- In-Ga-Zn oxide (amorphous, 4:1:1 metal atomic ratio), O atom (bonded to 2 In and 2 Ga; 3.36 Å from the defect) at an O vacancy holding one H (charge +1; as H on metal; the missing O was bonded to 2 In and 2 Ga; nearest metals Ga at 1.8 Å, Ga at 2.0 Å, In at 2.3 Å, In at 2.4 Å and Ga at 3.4 Å): DFT-r2SCAN (remark: such values missed their lab check; a learned potential made the glass) ¹⁷O QCC (C_Q) 4.50 MHz, asymmetry parameter η of the electric field gradient tensor 0.41
- InGaZnO$_{4}$ in the amorphous phase, O atom (bonded to 2 In, 1 Ga and 1 Zn at 1.88 to 2.23 Å), non-defective cell, melt-quench realization 2: DFT-r2SCAN (remark: such values missed their lab check; a learned potential made the glass) ¹⁷O QCC (C_Q) -2.20 MHz, asymmetry parameter η of the electric field gradient tensor 0.19
- In-Ga-Zn oxide (amorphous, 1:4:1 metal atomic ratio), O atom (bonded to 3 Ga and 1 Zn; 3.48 Å from the defect) at an O vacancy holding one H (charge -1; as H on metal; the missing O was bonded to 1 In and 2 Ga; nearest metals Ga at 1.5 Å, In at 1.6 Å, Ga at 2.3 Å, Ga at 3.3 Å and Zn at 3.6 Å): DFT-r2SCAN (remark: such values missed their lab check; a learned potential made the glass; metals trap two of the electrons, and in HSE06 such forms are almost never as stable as charge +1) ¹⁷O QCC (C_Q) 3.70 MHz, asymmetry parameter η of the electric field gradient tensor 0.20
- amorphous In-Ga oxide (In:Ga = 1:2), O atom (bonded to 2 In and 1 Ga at 1.95 to 2.27 Å), defect-free, quenched sample 1: r²SCAN with semicore states (remark: such values missed their lab check; a learned potential made the glass) ¹⁷O QCC (C_Q) 5.23 MHz
- In-Ga-Zn oxide (amorphous, 3:1:2 metal atomic ratio), O atom (bonded to 2 In, 1 Ga and 1 Zn; 3.36 Å from the defect) at interstitial H (charge +1; as a hydroxyl; nearest metals Zn at 2.3 Å, Zn at 2.3 Å, Zn at 2.5 Å, In at 2.6 Å and In at 2.7 Å): HSE06 on r²SCAN geometries (remark: such values missed their lab check; a learned potential made the glass) ¹⁷O QCC (C_Q) -1.89 MHz
- a-Ga-Zn-O (cation ratio Ga:Zn = 1:1), O atom (bonded to 2 Ga and 1 Zn; 2.01 Å from the defect) at an O vacancy (charge +2; the missing O was bonded to 1 Ga and 3 Zn; nearest metals Ga at 2.1 Å, Zn at 2.2 Å, Zn at 2.2 Å, Zn at 2.2 Å and Ga at 3.0 Å): HSE06 on r²SCAN geometries (remark: such values missed their lab check; a learned potential made the glass; includes a lasting rearrangement of the glass) ¹⁷O QCC (C_Q) 5.42 MHz
- In-Ga-Zn oxide (amorphous, 4:2:3 metal atomic ratio), O atom (bonded to 2 In and 2 Ga; to 2 In and 1 Ga without the defect; 3.41 Å from the defect) at an O vacancy (charge 0; the missing O was bonded to 1 In, 1 Ga and 1 Zn; nearest metals Ga at 1.5 Å, In at 1.7 Å, Zn at 2.3 Å, In at 3.2 Å and Zn at 3.4 Å): HSE06 on r²SCAN geometries (remark: such values missed their lab check; a learned potential made the glass) ¹⁷O QCC (C_Q) 2.38 MHz
- amorphous In-Zn oxide (In:Zn = 1:2), O atom (bonded to 2 In and 2 Zn; 2.73 Å from the defect) at an O vacancy (charge 0; the missing O was bonded to 2 In and 2 Zn; nearest metals Zn at 1.7 Å, In at 1.8 Å, In at 2.1 Å, Zn at 2.9 Å and Zn at 3.5 Å): DFT-r2SCAN (remark: such values missed their lab check; a learned potential made the glass; it may ionize in a larger cell) ¹⁷O QCC (C_Q) 1.77 MHz, asymmetry parameter η of the electric field gradient tensor 0.49
- amorphous In-Ga-Zn oxide (In:Ga:Zn = 5:1:3), O atom (bonded to 3 In and 1 Zn; 3.71 Å from the defect) at interstitial H (charge -1; as H on metal; nearest metals In at 1.8 Å, Zn at 1.9 Å, In at 2.3 Å, Ga at 2.5 Å and Zn at 3.4 Å): HSE06 on r²SCAN geometries (remark: such values missed their lab check; a learned potential made the glass; usually not the lowest form at this charge; the sign means little, as η is near 1) ¹⁷O QCC (C_Q) 1.69 MHz
- In-Ga-Zn oxide (amorphous, 2:1:2 metal atomic ratio), O atom (bonded to 1 Ga and 3 Zn; 2.99 Å from the defect) at an O vacancy holding one H (charge -1; as H on metal; the missing O was bonded to 1 In, 1 Ga and 2 Zn; nearest metals Ga at 1.5 Å, In at 1.9 Å, Zn at 2.2 Å, In at 3.0 Å and In at 3.6 Å): LAK on r²SCAN geometries (remark: such values missed their lab check; a learned potential made the glass; metals trap two of the electrons, and in HSE06 such forms are almost never as stable as charge +1) ¹⁷O QCC (C_Q) -3.74 MHz
- In-Ga-Zn oxide (amorphous, 1:3:6 metal atomic ratio), O atom (bonded to 1 In, 1 Ga and 2 Zn; 3.53 Å from the defect) at interstitial H (charge -1; as H on metal; nearest metals Zn at 1.6 Å, Zn at 1.7 Å, Ga at 2.3 Å, Zn at 2.8 Å and In at 3.1 Å): DFT-r2SCAN (remark: such values missed their lab check; a learned potential made the glass; usually not the lowest form at this charge; the sign means little, as η is near 1) ¹⁷O QCC (C_Q) 2.78 MHz, asymmetry parameter η of the electric field gradient tensor 0.91
- Ga$_{2}$O$_{3}$ in the amorphous phase, O atom (bonded to 3 Ga; 3.10 Å from the defect) at interstitial H (charge -1; as a hydroxyl; nearest metals Ga at 2.4 Å, Ga at 2.4 Å, Ga at 2.8 Å, Ga at 3.2 Å and Ga at 3.4 Å): HSE06 on r²SCAN geometries (remark: such values missed their lab check; a learned potential made the glass; metals trap two of the electrons, and in HSE06 such forms are almost never as stable as charge +1; includes a lasting rearrangement of the glass) ¹⁷O QCC (C_Q) 4.38 MHz
- a-Ga-Zn-O (cation ratio Ga:Zn = 5:1), O atom (neighbours Ga at 1.86 Å (which has 5 O), Ga at 1.89 Å (5 O), Zn at 1.98 Å (5 O); 3.01 Å from the defect) at interstitial H (charge -1; as H on metal; nearest metals Ga at 1.6 Å, Ga at 2.4 Å, Ga at 2.9 Å, Ga at 3.0 Å and Zn at 3.1 Å): DFT-r2SCAN (remark: such values missed their lab check; a learned potential made the glass; usually not the lowest form at this charge) ¹⁷O QCC (C_Q) -2.90 MHz, asymmetry parameter η of the electric field gradient tensor 0.69
- In-Ga-Zn oxide (amorphous, 10:1:1 metal atomic ratio), O atom (bonded to 2 Ga and 1 Zn at 1.85 to 2.01 Å), non-defective cell, melt-quench realization 2: HSE06 on r²SCAN geometries (remark: such values missed their lab check; a learned potential made the glass) ¹⁷O QCC (C_Q) 4.42 MHz
- amorphous In-Ga-Zn oxide (In:Ga:Zn = 1:3:2), O atom (bonded to 2 In, 1 Ga and 1 Zn; 2.69 Å from the defect) at interstitial H (charge -1; as a hydroxyl; nearest metals Zn at 2.4 Å, In at 2.7 Å, Ga at 2.7 Å, Zn at 2.7 Å and In at 2.8 Å): DFT-r2SCAN (remark: such values missed their lab check; a learned potential made the glass; metals trap two of the electrons, and in HSE06 such forms are almost never as stable as charge +1; includes a lasting rearrangement of the glass; the sign means little, as η is near 1) ¹⁷O QCC (C_Q) 3.09 MHz, asymmetry parameter η of the electric field gradient tensor 0.91
- a-In-Ga-O (cation ratio In:Ga = 2:1), O atom (bonded to 3 In; 3.23 Å from the defect) at an O vacancy holding one H (charge -1; as H on metal; the missing O was bonded to 3 In and 1 Ga; nearest metals In at 1.7 Å, Ga at 2.2 Å, In at 2.2 Å, Ga at 2.5 Å and Ga at 3.5 Å): DFT-r2SCAN (remark: such values missed their lab check; a learned potential made the glass; metals trap two of the electrons, and in HSE06 such forms are almost never as stable as charge +1) ¹⁷O QCC (C_Q) 5.00 MHz, asymmetry parameter η of the electric field gradient tensor 0.38